{"compound": "antimony trisulfide (Sb₂S₃)", "space_group": "R-3m", "system": "sheet, 2 layers", "method": "r²SCAN+D4", "cleavage energy E_cl [J/m2]": 0.25}
{"compound": "carbon (C)", "space_group": "R-3m", "system": "sheet, 3 layers", "method": "LDA", "cleavage energy E_cl [J/m2]": 0.13}
{"compound": "Mo₂SSe₃", "space_group": "C2/m", "system": "sheet, 1 layer", "method": "SevenNet-0+D3(BJ) (machine-learned potential)", "cleavage energy E_cl [J/m2]": 0.50}
{"compound": "Bi₅SbSeTe₈", "space_group": "Cm", "system": "sheet, 1 layer", "method": "PBE+D3(BJ)", "cleavage energy E_cl [J/m2]": 0.43}
{"compound": "MoSeTe", "space_group": "R3m", "system": "sheet, 1 layer", "method": "LDA", "cleavage energy E_cl [J/m2]": 0.32}
{"compound": "Ta2PdS6", "space_group": "C2/m", "system": "sheet, 2 layers", "method": "LDA", "cleavage energy E_cl [J/m2]": 0.32}
{"compound": "δ-gallium selenide", "space_group": "P6₃mc", "system": "sheet, 3 layers", "method": "PET-OMat-S+D3(BJ) (machine-learned potential)", "cleavage energy E_cl [J/m2]": 0.30}
{"compound": "Sn₃S₂Se₄", "space_group": "R3", "system": "sheet, 1 layer", "method": "PBE+D3(BJ)", "cleavage energy E_cl [J/m2]": 0.35}
{"compound": "Zn₂PBr", "space_group": "P3m1", "system": "sheet, 1 layer", "method": "PET-MAD-S 1.6+D3(BJ) (machine-learned potential)", "cleavage energy E_cl [J/m2]": 0.31}
{"compound": "SnSSe", "space_group": "Cm", "system": "sheet, 1 layer", "method": "r²SCAN+D3(BJ)", "cleavage energy E_cl [J/m2]": 0.28}
{"compound": "platinum disulfide (PtS₂)", "space_group": "P-3m1", "system": "sheet, 2 layers", "method": "PBE+D3(BJ)", "cleavage energy E_cl [J/m2]": 0.61}
{"compound": "WSSe", "space_group": "R3m", "system": "sheet, 4 layers", "method": "PET-MAD-S 1.6+D3(BJ) (machine-learned potential)", "cleavage energy E_cl [J/m2]": 0.53}
{"compound": "ZrHfSe₂Te₂", "space_group": "C2/m", "system": "sheet, 1 layer", "method": "PBE+D3(BJ)", "cleavage energy E_cl [J/m2]": 0.48}
{"compound": "1T-niobium diselenide", "system": "sheet, 1 layer", "method": "PBE+D3(BJ)", "cleavage energy E_cl [J/m2]": 0.63}
{"compound": "CdCaBr₄", "space_group": "P2/m", "system": "sheet, 3 layers", "method": "LDA", "cleavage energy E_cl [J/m2]": 0.14}
{"compound": "rhombohedral chromium(III) chloride", "system": "sheet, 2 layers", "method": "r²SCAN+rVV10", "cleavage energy E_cl [J/m2]": 0.23}